Simulation summary

Q: What does DFT-PBEsol give for a (110) slab of CuGaAl (F-43m, #216) (thickness t = 8.1 Å) (remark: doubtful)?
A: The N(E) within ~0.2 eV of EF is 0.472 states/eV per atom.

Task: estimate the DFT-PBEsol result for a (10-10) slab of CoMn (R-3m, #166) (thickness t = 4.2 Å) (remark: doubtful).
Answer: N(E) within ~0.2 eV of EF 1.843 states/eV per atom

Q: What does PW91 give for NbVN2 (P-6m2)?
A: The N(E) within ~0.2 eV of EF is 0.152 states/eV per atom and the mean magnitude of the group velocity on the Fermi surface is 2.411 10⁵ m/s.

Task: estimate the DFT-PBE result for a (0001) slab of hcp Al (thickness t = 9.4 Å) (remark: doubtful).
Answer: N(E) within ~0.2 eV of EF 0.518 states/eV per atom

Q: What does DFT-PBEsol give for the (100) surface of TiW4 (C2/m) (6.4 Å film)?
A: The N(E) within ~0.2 eV of EF is 1.202 states/eV per atom.

Task: estimate the RPBE result for rhombohedral Bi (R-3m) (remark: doubtful).
Answer: N(E) within ~0.2 eV of EF 0.074 states/eV per atom

Task: estimate the r2SCAN+D3(BJ) result for CuSnO2 (P4mm, #99).
Answer: N(E) within ~0.2 eV of EF 0.390 states/eV per atom and mean magnitude of the group velocity on the Fermi surface 3.754 10⁵ m/s

Q: What does DFT-PBEsol give for a (110) slab of α-WSi2 (thickness t = 11.4 Å)?
A: The N(E) within ~0.2 eV of EF is 0.473 states/eV per atom.

Q: What does DFT-r2SCAN give for a (100) slab of TaMoC2 (Imm2, #44) (thickness t = 8.8 Å)?
A: The N(E) within ~0.2 eV of EF is 0.502 states/eV per atom.

Q: What does DFT-PBE give for a (010) film of Ba2AlSb (about 10 Å thick (on the ordered crystal's own axes))?
A: The N(E) within ~0.2 eV of EF is 0.926 states/eV per atom.

Task: estimate the DFT-r2SCAN result for a (010) slab of CoNiGeSi (Pmc21, #26) (thickness t = 17.4 Å).
Answer: N(E) within ~0.2 eV of EF 0.329 states/eV per atom

Task: estimate the DFT-PBE result for a (110) film of Nb (about 12 Å thick, with Ag for the outermost Nb).
Answer: N(E) within ~0.2 eV of EF 0.979 states/eV per atom

Q: What does rSCAN give for a (110) slab of TiVGe4 (F222, #22) (thickness t = 6.5 Å)?
A: The N(E) within ~0.2 eV of EF is 0.558 states/eV per atom.

Q: What does DFT (LDA) give for CuPt-ordered Ga2AsSb (R3m, #160) (remark: doubtful)?
A: The N(E) within ~0.2 eV of EF is 0.028 states/eV per atom.

Q: What does DFT-PBEsol give for a (100) slab of BaPb (Cmcm, #63) (thickness t = 7.9 Å)?
A: The N(E) within ~0.2 eV of EF is 0.938 states/eV per atom.

Q: What does DFT-r2SCAN give for a (110) slab of NbC (F-43m, #216) (thickness t = 8.5 Å)?
A: The N(E) within ~0.2 eV of EF is 0.334 states/eV per atom.